Within r2SCAN+rVV10 with HSE06 band edges, R-3m CdCl2(0001) on P-3m1 CaZn2P2(0001) is found to have a valence band offset (CdCl₂ relative to CaZn₂P₂) of -4.34 eV and a conduction band offset (CdCl₂ relative to CaZn₂P₂) of -0.972 eV.